Computed values

formula; case; method; remark; onsite force constant Φii of the cerium atom along any direction [eV/Å²]
cubic diamond (carbon); substitutional Ce, neutral; DFT-PBEsol; from a small supercell, whose images affect the defect strongly; 31.8